Q: What does r²SCAN+rVV10 give for wurtzite AlAs(21-30) surface?
A: The surface energy is 0.9 J/m2.

Task: estimate the r²SCAN+rVV10 result for Mg2In2Te5(0001) surface (space group P-3m1).
Answer: surface energy 0.1 J/m2

Q: What does r2SCAN meta-GGA give for Nb2NiSi2(112) surface (space group C2/m) (treated as non-magnetic)?
A: The surface energy is 2.3 J/m2.

Task: estimate the r2SCAN meta-GGA result for Y2GeS(10-17) surface (space group R-3m).
Answer: surface energy 1.0 J/m2

Q: What does r2SCAN meta-GGA give for Sn3WO6(001) surface (space group C2/c)?
A: The surface energy is 0.1 J/m2.

Q: What does r²SCAN+D4 give for Ta3S2(001) surface (space group I4/mmm)?
A: The surface energy is 0.2 J/m2.

Task: estimate the r²SCAN+rVV10 result for YGa3(30-31) surface (space group P6_3/mmc).
Answer: surface energy 1.3 J/m2

Q: What does r2SCAN meta-GGA give for Mg2ZnSe2S(110) surface (space group Cmc2_1)?
A: The surface energy is 0.5 J/m2.